Simulation summary

crystal  symmetry  theory  result
tetragonal CaScAu$_4$  P4/mmm  r2SCAN meta-GGA  E$_f$ -0.8 eV atom⁻¹
hexagonal K$_6$ZnO$_4$  P6$_3$mc  r2SCAN shifted to the HSE06 gap  refractive index at 589 nm (E ⊥ c) 1.81; real part of the refractive index for E ∥ c at 589 nm 1.79
monoclinic CoGe$_2$F$_6$  C2/c  r2SCAN+U  average QTAIM charge of Co 1.56 e; average QTAIM charge of Ge 1.54 e; average QTAIM charge of F -0.77 e
monoclinic Ga$_3$HfCl$_7$  Cm  r2SCAN+rVV10  main component V$_{zz}$ of the EFG tensor at Hf 1.77 ×10²¹ V/m²; EFG asymmetry parameter η at the Hf site 0.93; absolute value of eQV_zz/h at the hafnium nucleus 144 MHz; highest pure quadrupole resonance frequency of hafnium 28.0 MHz